DFT results

Cu₂HgPbS₂Se₂ (Fmm2, #42) by SevenNet-0 (machine-learned potential) => lowest optical phonon at the zone centre (negative if imaginary) 33.78 cm⁻¹
Fe₃GaN (Cmcm, #63), +1% isotropic strain within the (001) plane by GGA-PBEsol => net magnetic moment 0.89 μB per atom